First-principles data

Within HSEsol, the (010) facet of SrCF (space group C2/m) (film thickness 6.1 Å) (remark: doubtful: it includes the strain energy of another functional's geometry) is found to have a specific surface energy of 0.70 J/m^2.
Within PBEsol, the (001) facet of sodium copper zirconium telluride NaCuZrTe3 (space group Pnma) (film thickness 10.8 Å) is found to have a vacuum work function of 4.43 eV.
Within PET-OMat-S (machine-learned potential), the manganese aluminum silicide MnAlSi (space group I4mm) (remark: without LO-TO splitting) is found to have a highest-frequency Γ mode without LO–TO splitting of 493 cm⁻¹.
Ru substituting for Bi in Bi2O2Se (space group I4/mmm) (10% Ru) was studied in AM05, where its calculated E_gap (HOMO-LUMO) equals 0.000 eV.
Ba2PtPdGa6 intermetallic (space group R-3m) was studied in PBEsol, where its density of states N(E) averaged over approximately E_F ± 0.2 eV equals 0.267 states/eV per atom, its isotropic shear modulus μ (Hill approximation) equals 37.86 GPa, its isotropic Young's modulus in the Voigt–Reuss–Hill (VRH) scheme equals 97.10 GPa, its stiffness matrix element C11 equals 130.8 GPa, its stiffness matrix element C12 equals 49.89 GPa and its stiffness matrix element C13 equals 42.98 GPa.
Within PET-OMat-S (machine-learned potential), SrNi2Si (space group Pmmn) is found to have an E_form of -0.49 eV/atom.
Within WC, Mn2Fe2CoPd2Ni (space group Fmmm) is found to have a density of states N(E) averaged over approximately E_F ± 0.4 eV of 1.175 states/eV per atom, a spin polarisation near the Fermi level of -26.07 % and a max. atomic spin moment m_s of 3.228 Bohr magnetons.
Pt_Co in Zr5CoPb3 intermetallic (space group P63/mcm) (1 of 4 replaced) was studied in PBEsol, where its substitutional energy equals -1.07 eV.
Within r2SCAN, As substituting for Al in Ti3AlC (space group C2/m) (1 in 7) is found to have a density of states N(E) averaged over approximately E_F ± 0.4 eV of 0.731 states/eV per atom.
Within r2SCAN, W2Te5Se (space group P1) (remark: doubtful: it includes the strain energy of another functional's geometry) is found to have an E_form of 0.03 eV/atom.
Within r2SCAN, Ti4NiCu (space group P4/mmm) is found to have a unit-cell edge length a of 2.962 Å and a cell length c of 10.15 Å.
The (010) surface of Mg4La2PtCu (space group Amm2) (4.3 Å film) was studied in r2SCAN, where its vacuum work function equals 2.78 eV.